DFT results

amorphous Al2O3 at zero adsorbate coverage, reaction Al(hfac)* + Hhfac(g) → Al(hfac)2* + H* (on O) at a top Al atom (originally bonded to 3 O), lateral cell area of 1.11 nm² by HSE06-D3(BJ)//r2SCAN+rVV10 (remark: not checked against measurements; a state may be metastable; crowded by its periodic images; one patch of a glass that a learned potential made) → reaction energy of the ligand's uptake -1.87 eV
fluorinated (-111) surface of monoclinic HfO2 with 18.3 F atoms per nm², reaction Hf* + pyridine(g) → Hf(py)* (py = pyridine) at a top Hf atom (originally bonded to already come out onto the surface, 6.3 Å from its site, and has 6 F), with surface reconstruction, 1.31 nm² surface cell by HSE06-D3(BJ)//r2SCAN+rVV10 (remark: not checked against measurements; the surface has many rebuilt forms, and lower ones may exist; the surface is metastable, as it has a lower form) → reaction energy of the ligand's uptake -1.75 eV